First-principles data

Si(100)-(2×1), with one H on each dimer atom, reaction Si-H* + BCl3 → Si-BCl2* + HCl (ligand exchange on a hydrogen-ended surface), 1.18 nm² cell
functional: r²SCAN+rVV10
bond distance of the new B-Si bond in the product state: 2.00 Å

clean 2×1-reconstructed Si(001) surface with one Sn atom at the nearest like surface site to which the reaction site is not bonded, reaction BH3(g) → BH2* + H* (dissociative adsorption) at the two atoms of one dimer (bare Si and bare Si), A = 2.36 nm² per surface cell
functional: r²SCAN+rVV10
bond distance of the new B-Si bond in the product state: 1.94 Å
bond distance of the new H-Si bond in the product state: 1.50 Å

clean Si(001)-2x1, one subsurface C just under the site, reaction BH3(g) → BH2* + H* (dissociative adsorption) at the two atoms of one dimer (bare Si and bare Si), A = 2.36 nm² per surface cell
functional: r²SCAN+rVV10
bond distance of the new B-Si bond in the product state: 1.94 Å
bond distance of the new H-Si bond in the product state: 1.49 Å